At the PBEsol ΔSCF on r2SCAN+rVV10 geometries level, a surface Si atom (bonded to H and 2 Si, and to C of the adsorbate; 1.4 Å below the adsorbate-free surface's top heavy atom) beside reacted acetylacetone (enol) (inserted into a surface Si-Si bond) on OH- and H-passivated Si(100)-2×1 (one of each per dimer, OH lining one side of the row and H the other) (coverage 0.85 × 10¹⁴ cm⁻²) (remark: other products may be lower) shows a Si 2p3/2 BE (vs. E_vac of the adsorbate-free surface, one-point calibration to experiment) of 104.08 eV and a ΔE_B(Si 2p3/2) relative to the substrate line of 0.37 eV.